At the DFT-PBEsol level, the (110) surface of MoPt5Cu4 in P4/mmm (3.9 Å film) shows an E_vac − EF of 5.3 eV.

At the HSE12 level, the (11-20) surface of Ti2Ru4PtAl3 in R3m (8.5 Å film) shows an E_vac − EF of 4.5 eV.

At the DFT-PBEsol level, the (110) surface of PuRu in Pm-3m, no. 221 (14.1 Å film) (remark: doubtful) shows an E_vac − EF of 3.1 eV.

According to DFT-r2SCAN, a film, in (100) orientation, of Pd8CuIn2 (about 13 Å thick (on the ordered crystal's own axes), with Ga for the outermost In) has an E_vac − EF of 4.8 eV.

At the DFT-HSE06 level, a (10-10) film of CrPdP (about 11 Å thick, with W for the outermost Cr) shows an E_vac − EF of 4.6 eV.

According to DFT (LDA), the (111) surface of L12 USn3 (10.5 Å film) (remark: not the ground state; doubtful) has an E_vac − EF of 4.2 eV.

According to DFT-PBEsol, the (001) surface of Sm3SbO3 in C2/m, no. 12 (10.5 Å film) has an E_vac − EF of 3.3 eV.

At the DFT-HSE06 level, the (101) surface of La4YSn3 in I4/mcm, no. 140 (13.9 Å film) shows an E_vac − EF of 3.1 eV.

According to r2SCAN+D3(BJ), the (0001) surface of Sn2Se3 in R-3c, no. 167 (9.7 Å film) has an E_vac − EF of 4.8 eV.

At the r2SCAN+D3(BJ)-ATM level, S substituting for Cl in a sheet of Y2GeCl2 (1 in 14) (remark: doubtful) shows an E_vac − EF of 4.4 eV.

According to SG4, the (11-20) surface of Ag4Cu3Al in R3m, no. 160 (7.0 Å film) has an E_vac − EF of 4.2 eV.

At the DFT-PBEsol level, a (100) film of HfTiC2 (about 10 Å thick ({110} on the underlying cubic axes), with Mo for the outermost Ti) shows an E_vac − EF of 4.1 eV.